Within r²SCAN, the scandium gallium fluoride Sc₂GaF₉ [#164] is found to have a minimum Ga–F interatomic distance of 1.89 angstrom and a minimum Sc–F interatomic distance of 2.01 angstrom.

Fe(C4H4N8)(SCN)2·2H2O [P-1] was studied in r2SCAN+rVV10, where its minimum O–H interatomic distance equals 0.98 angstrom, its minimum C–H interatomic distance equals 1.08 angstrom, its minimum C–N interatomic distance equals 1.17 angstrom, its N–N nearest-neighbor distance equals 1.25 angstrom, its minimum C–S interatomic distance equals 1.63 angstrom and its minimum Fe–N interatomic distance equals 1.90 angstrom.

Within r²SCAN, the scandium cobalt germanide Sc₄Co₇Ge₆ [#229] is found to have a minimum Co–Ge interatomic distance of 2.43 angstrom and a minimum Sc–Co interatomic distance of 2.76 angstrom.

Within r²SCAN, YAgOSe [P4/nmm] is found to have a minimum Y–O interatomic distance of 2.25 angstrom, an Ag–Ag nearest-neighbor distance of 2.79 angstrom and a minimum Ag–Se interatomic distance of 2.79 angstrom.

Within r²SCAN, Li₆UO₆ (hexalithium uranate) [#166] is found to have a minimum Li–O interatomic distance of 1.94 angstrom and a minimum U–O interatomic distance of 2.09 angstrom.

Within r²SCAN, the calcium zinc arsenide Ca₂ZnAs₂ [#36] is found to have a minimum Zn–As interatomic distance of 2.50 angstrom and a minimum Ca–As interatomic distance of 2.89 angstrom.

the lithium ruthenium hydride Li₄RuH₆ [#167] was studied in r²SCAN, where its minimum Ru–H interatomic distance equals 1.71 angstrom and its minimum Li–H interatomic distance equals 2.03 angstrom.

Within r²SCAN, GaSiO₃ [#162] is found to have a minimum Si–O interatomic distance of 1.77 angstrom and a minimum Ga–O interatomic distance of 1.91 angstrom.

ordered CdTe₀.₈Se₀.₂ [#156] was studied in r2SCAN+rVV10, where its minimum Cd–Se interatomic distance equals 2.65 angstrom and its minimum Cd–Te interatomic distance equals 2.81 angstrom.

Within r2SCAN+rVV10, Sn5S6 [C2/m] is found to have a minimum Sn–S interatomic distance of 2.70 angstrom.

Al₂TiO₅ (aluminum titanate) [#36] was studied in r²SCAN, where its minimum Al–O interatomic distance equals 1.82 angstrom and its minimum Ti–O interatomic distance equals 1.82 angstrom.

La2CoFeO6 [R-3] was studied in r2SCAN+U, where its minimum Co–O interatomic distance equals 1.93 angstrom, its minimum Fe–O interatomic distance equals 1.99 angstrom and its minimum La–O interatomic distance equals 2.43 angstrom.